Simulation summary

According to r²SCAN+rVV10, Mo_3 on the (101) face of α-cristobalite SiO₂, single silanol number 4.9 OH/nm² (lowest-energy 3D or upright configuration) has a shortest Mo-Mo bond length in the cluster of 2.10 Å, a shortest bond length to surface O of 2.29 Å, a Bader charge transfer from the cluster to the support (positive when the cluster loses electrons) of 0.22 e, a μ_spin(cluster), Hirshfeld of 1.9 Bohr magnetons and an energy to detach the cluster from the support with its shape held frozen (positive if bound) of 1.61 eV.
At the PBE0-D3(BJ)//ωB97X-D3(BJ) level, the gas-phase dissociative ionization e⁻ + Rh(C5Me5)(cod) → Rh(C5Me5)⁺ + cod + 2 e⁻ (cod: 1,5-cyclooctadiene) (remark: not checked against measurements) shows a 0 K thermochemical threshold energy of 9.34 eV.
According to ωB97M-V/SMD//B3LYP-D4, the second transition state in the aqueous cleavage of the Si-N bond of Si(NHSiH3)2F-NHSiH3 (a cluster model of silicon nitride) by acid hydrolysis with H3O⁺ (3 further explicit waters, etchant at 1 mol/L, associative path; at this point: H transfer) has a Si-N WBO (bond to leaving group) of 0.80, an IAO atomic charge at the Si centre of 1.79 e and a net atomic charge of the leaving N from IAO population analysis of -1.16 e.
According to rev-vdW-DF2, the reaction CH₃N(CH₃)CH₂C(CH₃)O* + O* → CH₃N(CH₃)CH₂C(CH₂)O* + OH* on the Cu(111) surface (remark: this method missed its lab check; a lower minimum lies just before the saddle) has an E_act vs. separately adsorbed reactants of 0.15 eV.
According to LC-ωPBE-D3(BJ)/SMD//B3LYP-D4, HF attack on an Al(OH)₂(H₂O)-NHAl(OH)₂(H₂O) cluster representing AlN with Al–N bond rupture in aqueous medium (explicit solvation by 3 further H2O, 1 mol dm⁻³ etchant, mechanism in which the metal first coordinates the new ligand) (remark: this method missed its lab check; the change with temperature is unreliable; the metal has fewer neighbors than in many solids, so may react far more easily than its film; the metal may hold too few waters; ωB97M-V's barriers on metals are below measured ones; forms with a further bridge, which can be much lower, were left out) has a log10 of the per-bond transition state theory rate in s⁻¹ at 80 °C in 1 M etchant of 5.1.
According to TASK, carbon substituting for silicon with added hydrogen close to the interface of SiO₂ with the (0001) and (000-1) faces of 4H-SiC (5.8 Å from the SiO₂/4H-SiC(0001) Si-face interface (interface 1), on the 4H-SiC side) (remark: one site in one model; shallow levels aren't counted; the passivant doesn't stay bonded at the defect) has a q(EF = E_VBM), 4H-SiC of 1 e and a stable charge state at the CBM of 4H-SiC of -1 e.
According to r²SCAN, an O atom (bonded to 1 Ga and 3 Zn; 3.17 Å from the defect) at interstitial H (charge +1; as a hydroxyl; nearest metals Ga at 2.4 Å, Zn at 2.5 Å, Zn at 2.5 Å, Zn at 2.6 Å and Zn at 2.8 Å) in non-crystalline Ga-Zn oxide of metal composition Ga:Zn = 1:2 (remark: not checked against measurements; a learned potential made the glass; includes a lasting rearrangement of the glass; without the cell's charged background, about 0.2 eV higher per unit of positive charge; with the core hole its sign may differ) has an O 1s binding energy shift without final-state effects, relative to the O average in the defect-free film of 0.31 eV and an O 1s binding energy shift in the initial-state approximation, relative to the same atom without the defect of -0.10 eV.
According to rev-vdW-DF2, V₂B₃ in Cmcm, No. 63 has a highest phonon wavenumber, LO-TO splitting not included of 925 cm⁻¹, a ZPE of 0.094 eV/atom and a vibrational entropy S_vib(298 K), per mol f.u. of 55.3 J/(mol K).